Calculated properties

Task: estimate the DFT-PBEsol result for a sheet of ZrSnS4.
Answer: electron affinity 6.29 eV

Q: What does HSE06@PBE give for a 2D sheet of ordered SnS1.5Se0.5 (remark: doubtful)?
A: The electron affinity is 4.89 eV.

Q: What does HSEsol give for a sheet of WMoSe2Te2?
A: The electron affinity is 3.66 eV.

Q: What does rSCAN give for a 2D sheet of Mo2W2S5Se3 (remark: doubtful)?
A: The electron affinity is 4.02 eV.

Task: estimate the DFT-PBEsol result for a sheet of Pd2TeSeS2 (remark: doubtful).
Answer: electron affinity 4.13 eV

Q: What does DFT-PBE give for a 2D sheet of MnCu2Br6 (biaxially strained in plane by +1.5%)?
A: The electron affinity is 5.97 eV.

Q: What does DFT-HSE06 give for a 2D sheet of GeSe?
A: The electron affinity is 3.13 eV.

Q: What does DFT-HSE06 give for a 2D sheet of WS2?
A: The electron affinity is 5.79 eV.

Task: estimate the HSE06@PBE result for a 2D sheet of WSSe (remark: doubtful).
Answer: electron affinity 3.73 eV

Task: estimate the WC result for a 2D sheet of MoSSe (remark: doubtful).
Answer: electron affinity 3.74 eV

Q: What does HSE06@PBE give for a 2D sheet of Sb2Se3?
A: The electron affinity is 4.26 eV.

Task: estimate the DFT-PBEsol result for a 2D sheet of ordered TiCl1.5Br1.5 (biaxially strained in plane by +1%) (remark: doubtful).
Answer: electron affinity 5.04 eV

Q: What does DFT (LDA) give for a sheet of Sn2SSe3 (remark: doubtful)?
A: The electron affinity is 5.50 eV.

Q: What does DFT (LDA) give for a 2D sheet of Bi2Te3?
A: The electron affinity is 4.52 eV.

Task: estimate the TPSS result for a 2D sheet of ScSbSe2Te (biaxially strained in plane by +0.5%) (remark: doubtful).
Answer: electron affinity 4.16 eV

Task: estimate the DFT-PBE result for a 2D sheet of SnSe (remark: doubtful).
Answer: electron affinity 3.96 eV

Q: What does DFT-HSE06 give for a 2D sheet of ordered W0.5Mo0.5S2 (biaxially strained in plane by +2%)?
A: The electron affinity is 4.18 eV.

Q: What does HSE06@PBE give for a 2D sheet of ordered W0.75Mo0.25Se2?
A: The electron affinity is 3.20 eV.

Q: What does DFT-PBEsol give for a 2D sheet of AlBAs2?
A: The electron affinity is 3.72 eV.

Q: What does DFT (LDA) give for a 2D sheet of TiBr2?
A: The electron affinity is 4.21 eV.

Task: estimate the DFT-PBE result for a 2D sheet of Ge2NBr (same cell size and shape as Ge2NI).
Answer: electron affinity 4.16 eV

Task: estimate the HSEsol result for a 2D sheet of Bi5SbTe9 (biaxially strained in plane by -1%).
Answer: electron affinity 4.22 eV

Q: What does DFT-HSE06 give for a 2D sheet of WO2?
A: The electron affinity is 5.06 eV.

Q: What does r2SCAN+D3(BJ) give for a 2D sheet of Sb2Te3?
A: The electron affinity is 3.98 eV.

Task: estimate the DFT (LDA) result for a 2D sheet of MoSe2.
Answer: electron affinity 3.95 eV

Task: estimate the DFT-HSE06 result for a 2D sheet of NiI2.
Answer: electron affinity 3.99 eV

Task: estimate the PBE0@PBE result for a 2D sheet of AuBr.
Answer: electron affinity 2.57 eV

Task: estimate the HSEsol result for a 2D sheet of In2BiSbTe6 (uniaxial strain of -1% parallel to the shortest primitive vector) (remark: doubtful: the step to a band edge, which was taken from another method's bands, may not hold here).
Answer: electron affinity 5.12 eV

Q: What does WC give for a 2D sheet of SnGeS2Se2 (uniaxially strained by +2% along a shortest lattice vector, transverse dimensions unchanged)?
A: The electron affinity is 5.70 eV.

Q: What does HSE06@PBE give for a sheet of LiBiCl4 (-1.5% biaxial strain in its plane)?
A: The electron affinity is 4.29 eV.

Task: estimate the DFT-r2SCAN result for a 2D sheet of MnBr2 (biaxially strained in plane by +0.5%).
Answer: electron affinity 3.86 eV

Q: What does DFT-HSE06 give for a 2D sheet of CdZnP2S6?
A: The electron affinity is 3.69 eV.